reaction Ru(EtCp)(dmpd)* → Ru(EtCp)* + dmpd* on Ru(10-15), dmpd: 2,4-dimethylpentadienyl
functional: rev-vdW-DF2
remark: this method missed its lab check; the barrier may be far too high, as the path may not begin at the reactant's lowest pose
forward activation barrier from the adsorbed reactant: 0.58 eV
E<sub>TS</sub> relative to the gas-phase reactant: -3.55 eV

reaction Mo((CH3)3CN)Cl* → MoCl* + (CH3)3CN* on Mo(110)
functional: optB88-vdW//rev-vdW-DF2
remark: the same calculation in rev-vdW-DF2 missed its lab check; the saddle is mainly another motion than the bond's breaking
forward activation barrier from the adsorbed reactant: 0.59 eV

reaction Al(CH3CH(CH2)CH3)(dmap)* → Al(CH3CH(CH2)CH3)* + dmap* on Al/Ni-terminated NiAl(110), dmap: 1-dimethylamino-2-propoxide
functional: RPBE//rev-vdW-DF2
remark: the saddle has no imaginary mode on a rigid slab; a much lower path may exist; DFT didn't follow the whole path
forward activation barrier from the adsorbed reactant: 1.47 eV

loss of a C atom from CH<sub>3</sub>CC* to the Rh(111) surface, leaving CH<sub>3</sub>C* + C*
functional: RPBE//rev-vdW-DF2
forward activation barrier from the adsorbed reactant: 0.72 eV

SiCl(CH<sub>3</sub>)<sub>3</sub>* dissociation into SiCl(CH<sub>3</sub>)<sub>2</sub>* and CH<sub>3</sub>* on Co(0001)
functional: r2SCAN+rVV10//rev-vdW-DF2
remark: the same calculation in rev-vdW-DF2 missed its lab check; the path may rise further; only an estimate, as no saddle converged; further bonds break past the saddle
forward activation barrier from the adsorbed reactant: 0.97 eV
E<sub>TS</sub> relative to the gas-phase reactant: 0.32 eV

the reaction CH2N* → HCN* + H* on Si-terminated NbSi2(10-12)
functional: RPBE//rev-vdW-DF2
remark: the surface itself rearranges
forward activation barrier from the adsorbed reactant: 1.21 eV

CHCC(O)CCHCHC* dissociation into CCHCHCC(C)O* and CH* on Ir(111)
functional: RPBE//rev-vdW-DF2
forward activation barrier from the adsorbed reactant: 1.30 eV

reaction Al(EtCp)Cl2* → AlCl2* + (EtCp)* on Al-terminated RuAl(100)
functional: RPBE//rev-vdW-DF2
forward activation barrier from the adsorbed reactant: 0.82 eV
E<sub>TS</sub> relative to the gas-phase reactant: -0.09 eV

decomposition of adsorbed CCC to adsorbed C2 and adsorbed atomic carbon on Ni/Si-terminated NiSi(111)
functional: rev-vdW-DF2
remark: this method missed its lab check; a much lower path may exist
forward activation barrier from the adsorbed reactant: 2.10 eV

reaction Mo((CH3)3CN)(NH2)* → Mo((CH3)3CN)(NH)* + H* on Mo/N-terminated β-Mo2N(001)
functional: RPBE//rev-vdW-DF2
remark: the program warned about an electronic state
forward activation barrier from the adsorbed reactant: 1.15 eV

chlorine transfer to the surface (MoO<sub>2</sub>Cl<sub>2</sub>* → MoO<sub>2</sub>Cl* + Cl*) on tetragonal MoSi<sub>2</sub>(112) with Si termination and an initial Cl adatom density of 4.8 nm⁻², supercell area of 1.24 nm²
functional: RPBE//rev-vdW-DF2
remark: the surface itself rearranges; the layer rearranges into a higher form than its reference, and a lower one may exist; the reactant is unbound in this method, so this means little
forward activation barrier from the adsorbed reactant: 0.07 eV

cyclo[CH(SiH<sub>3</sub>)CHCHCHCH](ad) → C5H5(ad) + SiH<sub>3</sub>(ad) step on the Si termination of C49-TiSi<sub>2</sub>(021) (unit cell with a < c < b)
functional: RPBE//rev-vdW-DF2
remark: the barrier may be too low, as DFT didn't follow the whole path
forward activation barrier from the adsorbed reactant: 1.03 eV
E<sub>TS</sub> relative to the gas-phase reactant: 0.91 eV

AlHCl(ads) → AlH(ads) + Cl(ads) on Al<sub>3</sub>Sc(111) with mixed Al/Sc termination
functional: optB88-vdW//rev-vdW-DF2
remark: the same calculation in rev-vdW-DF2 missed its lab check
forward activation barrier from the adsorbed reactant: 0.29 eV

elementary step SiClCH₃* + * → CH₃* + SiCl* on Si-terminated CoSi₂(111)
functional: r2SCAN+rVV10//rev-vdW-DF2
remark: the same calculation in rev-vdW-DF2 missed its lab check
forward activation barrier from the adsorbed reactant: 1.39 eV

elementary step CH<sub>3</sub>NH* + * → CH<sub>3</sub>N* + H* on W(110)
functional: RPBE//rev-vdW-DF2
forward activation barrier from the adsorbed reactant: 0.45 eV